Simulation summary

With r2SCAN meta-GGA, we obtain for an In atom (bonded to 5 O; 2.63 Å from the defect) at two interstitial H from a split H2 (charge 0; as one H on metal and a hydroxyl; the metals nearest to either H are In at 1.8 Å, Zn at 2.3 Å, In at 2.6 Å, In at 2.8 Å and In at 3.2 Å) in amorphous indium zinc oxide with an atomic In:Zn ratio of 5:1 (remark: such values missed their lab check, which had only other elements; a learned potential made the glass) a quadrupole coupling C_Q of ¹¹⁵In of 214 MHz and a field-gradient asymmetry η of 0.24.
With LAK on r2SCAN geometries, we obtain for an In atom (bonded to 5 O; 3.98 Å from the defect) at an O vacancy (charge +2; the missing O was bonded to 1 In and 2 Ga; nearest metals Ga at 2.0 Å, In at 2.0 Å, Ga at 3.0 Å, Ga at 3.1 Å and Ga at 3.5 Å) in amorphous In-Ga-Zn oxide (In:Ga:Zn = 2:3:1) (remark: such values missed their lab check, which had only other elements; a learned potential made the glass) a quadrupole coupling C_Q of ¹¹⁵In of 154 MHz.
Calculations on an In atom (bonded to 5 O; to 4 O without the defect; 3.62 Å from the defect) at interstitial H (charge -1; as H on metal; nearest metals Ga at 1.6 Å, In at 2.3 Å, In at 3.0 Å, Ga at 3.4 Å and In at 3.5 Å) in amorphous In-Ga oxide (In:Ga = 3:1) with LAK on r2SCAN geometries (remark: such values missed their lab check, which had only other elements; a learned potential made the glass; usually not the lowest form at this charge; includes a lasting rearrangement of the glass) yield a quadrupole coupling C_Q of ¹¹⁵In of -248 MHz.
Calculations on an In atom (neighbours O at 2.09, 2.16, 2.16, 2.30 and 2.33 Å; H at 1.80 Å; nearest metal Ga at 3.06 Å; 1.8 Å from the defect) at an O vacancy holding one H (charge -1; as H on metal; the missing O was bonded to 2 In and 2 Ga; nearest metals In at 1.9 Å, Ga at 2.1 Å, In at 2.2 Å, Ga at 2.3 Å and Ga at 3.4 Å) in amorphous indium gallium oxide with an atomic In:Ga ratio of 2:1 with LAK on r2SCAN geometries (remark: such values missed their lab check, which had only other elements; a learned potential made the glass; it may ionize in a larger cell; metals trap two of the electrons, and in HSE06 such forms are almost never as stable as charge +1; includes a lasting rearrangement of the glass) yield a quadrupole coupling C_Q of ¹¹⁵In of -277 MHz and a field-gradient asymmetry η of 0.44.
With LAK on r2SCAN geometries, we obtain for an In atom (bonded to 6 O; 3.72 Å from the defect) at an O vacancy with one H 2.3 Å away (charge -1; as H on metal; the missing O was bonded to 3 In and 1 Ga; the metals nearest to the vacant site are Ga at 1.8 Å, In at 2.1 Å, In at 2.3 Å, In at 2.7 Å and Zn at 3.0 Å) in In-Ga-Zn oxide (amorphous, 3:1:2 metal atomic ratio) (remark: such values missed their lab check, which had only other elements; a learned potential made the glass; the structure isn't a minimum in HSE06; it may ionize in a larger cell; metals trap two of the electrons, and in HSE06 such forms are almost never as stable as charge +1) a quadrupole coupling C_Q of ¹¹⁵In of -293 MHz.
Calculations on an In atom (bonded to 6 O at 2.10 to 2.33 Å) in In-Ga-Zn oxide (amorphous, 5:1:3 metal atomic ratio) (sample 6, generated by quenching, no defect introduced) with HSE06 on r2SCAN geometries (remark: such values missed their lab check, which had only other elements; a learned potential made the glass) yield a quadrupole coupling C_Q of ¹¹⁵In of 169 MHz.
Calculations on an In atom (bonded to 4 O; to 6 O without the defect; 2.28 Å from the defect) at an O vacancy holding one H (charge +1; as H on metal; the missing O was bonded to 2 In, 1 Ga and 1 Zn; nearest metals Ga at 1.7 Å, In at 2.2 Å, In at 2.3 Å, Zn at 2.7 Å and Ga at 3.2 Å) in amorphous In-Ga-Zn oxide (In:Ga:Zn = 3:1:1) with HSE06 on r2SCAN geometries (remark: such values missed their lab check, which had only other elements; a learned potential made the glass; includes a lasting rearrangement of the glass; the sign means little, as η is near 1) yield a quadrupole coupling C_Q of ¹¹⁵In of 294 MHz.
Calculations on an In atom (bonded to 5 O; 3.17 Å from the defect) at an O vacancy with one H 2.1 Å away (charge -1; as H on metal; the missing O was bonded to 2 Ga and 1 Zn; the metals nearest to the vacant site are Ga at 1.4 Å, Ga at 1.4 Å, Zn at 2.1 Å, In at 3.1 Å and Zn at 3.1 Å) in In-Ga-Zn oxide (amorphous, 1:1:2 metal atomic ratio) with r2SCAN meta-GGA (remark: such values missed their lab check, which had only other elements; a learned potential made the glass; metals trap two of the electrons, and in HSE06 such forms are almost never as stable as charge +1; the sign means little, as η is near 1) yield a quadrupole coupling C_Q of ¹¹⁵In of -198 MHz and a field-gradient asymmetry η of 0.93.
Calculations on an In atom (bonded to 6 O at 2.09 to 2.40 Å) in In-Ga-Zn oxide (amorphous, 5:1:6 metal atomic ratio) (sample 7, generated by quenching, no defect introduced) with HSE06 on r2SCAN geometries (remark: such values missed their lab check, which had only other elements; a learned potential made the glass) yield a quadrupole coupling C_Q of ¹¹⁵In of -120 MHz.
Calculations on an In atom (bonded to 4 O; to 5 O without the defect; 1.77 Å from the defect) at an O vacancy with one H 3.5 Å away (charge -1; as H on metal; the missing O was bonded to 1 In and 3 Zn; the metals nearest to the vacant site are In at 1.6 Å, In at 1.8 Å, Zn at 2.0 Å, Zn at 3.6 Å and In at 3.9 Å) in amorphous InGaZnO4 (cooled at 270 K/ps) with LAK on r2SCAN geometries (remark: such values missed their lab check, which had only other elements; a learned potential made the glass; metals trap two of the electrons, and in HSE06 such forms are almost never as stable as charge +1; includes a lasting rearrangement of the glass) yield a quadrupole coupling C_Q of ¹¹⁵In of -208 MHz.
Calculations on an In atom (bonded to 5 O; to 6 O without the defect; 2.69 Å from the defect) at an O vacancy holding two H (charge +2; as one H on metal and a hydroxyl; the missing O was bonded to 2 In, 1 Ga and 1 Zn; nearest metals Zn at 1.8 Å, Ga at 1.9 Å, In at 2.8 Å, In at 2.8 Å and In at 3.2 Å) in In-Ga-Zn oxide (amorphous, 3:2:1 metal atomic ratio) with LAK on r2SCAN geometries (remark: such values missed their lab check, which had only other elements; a learned potential made the glass; the sign means little, as η is near 1) yield a quadrupole coupling C_Q of ¹¹⁵In of -148 MHz.
With r2SCAN meta-GGA, we obtain for an In atom (neighbours O at 2.13, 2.17, 2.27 and 2.34 Å; H at 1.84 and 1.87 Å; nearest metal In at 2.96 Å; 1.81 Å from the defect) at an O vacancy holding two H (charge 0; as two H on metals; the missing O was bonded to 2 In and 1 Ga; nearest metals In at 1.8 Å, In at 2.1 Å, Ga at 2.9 Å, In at 3.2 Å and In at 3.5 Å) in In-Ga-Zn oxide (amorphous, 10:1:1 metal atomic ratio) (remark: such values missed their lab check, which had only other elements; a learned potential made the glass) a quadrupole coupling C_Q of ¹¹⁵In of -234 MHz and a field-gradient asymmetry η of 0.23.
With HSE06 on r2SCAN geometries, we obtain for an In atom (bonded to 6 O; 2.34 Å from the defect) at an O vacancy (charge 0; the missing O was bonded to 1 In and 2 Ga; nearest metals Ga at 1.5 Å, Ga at 1.7 Å, In at 2.3 Å, In at 3.5 Å and In at 3.6 Å) in amorphous indium gallium oxide with an atomic In:Ga ratio of 1:1 (remark: such values missed their lab check, which had only other elements; a learned potential made the glass) a quadrupole coupling C_Q of ¹¹⁵In of 347 MHz.
Calculations on an In atom (bonded to 6 O at 2.11 to 2.51 Å) in amorphous In-Zn oxide (In:Zn = 2:1) (defect-free, quenched sample 7) with r2SCAN meta-GGA (remark: such values missed their lab check, which had only other elements; a learned potential made the glass; the sign means little, as η is near 1) yield a quadrupole coupling C_Q of ¹¹⁵In of 150 MHz and a field-gradient asymmetry η of 0.91.
With HSE06 on r2SCAN geometries, we obtain for an In atom (bonded to 5 O at 2.08 to 2.28 Å) in amorphous In-Zn oxide (In:Zn = 1:5) (defect-free, quenched sample 5) (remark: such values missed their lab check, which had only other elements; a learned potential made the glass) a quadrupole coupling C_Q of ¹¹⁵In of 353 MHz.
With LAK on r2SCAN geometries, we obtain for an In atom (bonded to 6 O; 3.91 Å from the defect) at interstitial H (charge -1; as a hydroxyl; nearest metals Ga at 2.4 Å, Ga at 2.5 Å, Ga at 2.5 Å, In at 2.9 Å and Ga at 3.2 Å) in amorphous indium gallium oxide with an atomic In:Ga ratio of 1:2 (remark: such values missed their lab check, which had only other elements; a learned potential made the glass; metals trap two of the electrons, and in HSE06 such forms are almost never as stable as charge +1) a quadrupole coupling C_Q of ¹¹⁵In of -159 MHz.
With r2SCAN meta-GGA, we obtain for an In atom (bonded to 6 O at 2.06 to 2.39 Å) in amorphous indium gallium oxide with an atomic In:Ga ratio of 1:5 (sample 4, generated by quenching, no defect introduced) (remark: such values missed their lab check, which had only other elements; a learned potential made the glass; the sign means little, as η is near 1) a quadrupole coupling C_Q of ¹¹⁵In of -202 MHz and a field-gradient asymmetry η of 0.93.
Calculations on an In atom (bonded to 5 O; to 6 O without the defect; 2.52 Å from the defect) at an O vacancy holding one H (charge +1; as H on metal; the missing O was bonded to 2 In, 1 Ga and 1 Zn; nearest metals Ga at 1.6 Å, Zn at 2.1 Å, In at 2.4 Å, In at 2.5 Å and Ga at 3.2 Å) in In-Ga-Zn oxide (amorphous, 4:1:1 metal atomic ratio) with LAK on r2SCAN geometries (remark: such values missed their lab check, which had only other elements; a learned potential made the glass) yield a quadrupole coupling C_Q of ¹¹⁵In of -133 MHz.
Calculations on an In atom (bonded to 4 O at 1.99 to 2.10 Å) in In-Ga-Zn oxide (amorphous, 2:1:2 metal atomic ratio) (sample 6, generated by quenching, no defect introduced) with r2SCAN meta-GGA (remark: such values missed their lab check, which had only other elements; a learned potential made the glass; the sign means little, as η is near 1) yield a quadrupole coupling C_Q of ¹¹⁵In of -225 MHz and a field-gradient asymmetry η of 0.99.
With r2SCAN meta-GGA, we obtain for an In atom (neighbours O at 2.08, 2.08, 2.12, 2.18 and 2.18 Å; nearest metal In at 3.24 Å; 2.55 Å from the defect) at interstitial H (charge +1; as a hydroxyl; nearest metals In at 2.5 Å, In at 2.6 Å, In at 2.7 Å, In at 2.8 Å and In at 3.0 Å) in amorphous In2O3 (remark: such values missed their lab check, which had only other elements; a learned potential made the glass) a quadrupole coupling C_Q of ¹¹⁵In of -203 MHz and a field-gradient asymmetry η of 0.80.
Calculations on an In atom (bonded to 6 O at 2.12 to 2.30 Å) in In-Ga-Zn oxide (amorphous, 1:2:1 metal atomic ratio) (sample 6, generated by quenching, no defect introduced) with r2SCAN meta-GGA (remark: such values missed their lab check, which had only other elements; a learned potential made the glass; the sign means little, as η is near 1) yield a quadrupole coupling C_Q of ¹¹⁵In of 185 MHz and a field-gradient asymmetry η of 0.95.
With HSE06 on r2SCAN geometries, we obtain for an In atom (bonded to 6 O; 3.65 Å from the defect) at an O vacancy (charge 0; the missing O was bonded to 2 In and 2 Zn; nearest metals Zn at 1.4 Å, In at 1.8 Å, Zn at 1.9 Å, In at 2.5 Å and In at 3.5 Å) in In-Ga-Zn oxide (amorphous, 2:1:3 metal atomic ratio) (remark: such values missed their lab check, which had only other elements; a learned potential made the glass) a quadrupole coupling C_Q of ¹¹⁵In of 159 MHz.